{"formula": "tetragonal Zr3Si2", "sg": "P4/mbm", "xc": "r²SCAN", "magnetic moment [μB per atom]": 0.0}